Ba3MgPu2O9 (space group P-3m1) | r2SCAN | volume per atom: 15.3 Å3/atom
orthorhombic ScCu$_{6}$In$_{6}$ (space group Immm) | r2SCAN | volume per atom: 17.0 Å3/atom
Y3Pd3Cu2 (space group Cmcm) | r2SCAN | volume per atom: 19.6 Å3/atom
trigonal CrRh$_{2}$O$_{6}$ (space group P$\bar{3}$1m) | r2SCAN | volume per atom: 9.9 Å3/atom
cubic HfTiMo$_{4}$ (space group F$\bar{4}$3m) | r2SCAN | volume per atom: 17.4 Å3/atom
orthorhombic Fe$_{6}$NiGa$_{2}$ (space group Immm) | r2SCAN | volume per atom: 12.1 Å3/atom
rhombohedral Y$_{2}$Co$_{15}$Al$_{2}$ (space group R$\bar{3}$m) | r2SCAN | volume per atom: 12.9 Å3/atom
monoclinic Tl$_{3}$CrBr$_{6}$ (space group P2$_{1}$/c) | r2SCAN+U+rVV10 | volume per atom: 31.4 Å3/atom